diamond cubic elemental silicon (Fd$\bar{3}$m, #227), complex of substitutional B and substitutional Se, charge 0, spin 1/2, about Cs symmetry, nucleus: Si with 4 Si at 2.36 Å, 8.07 Å from the atom with the most spin, mean of 2 alike
functional: DD-PBE0 on HSE06 geometries
remark: probably depends on the cell's size; the isotropic part lacks core polarization
²⁹Si isotropic hyperfine coupling constant: -13.4 MHz
anisotropic ²⁹Si hyperfine constant b (A∥ = a + 2b): -0.34 MHz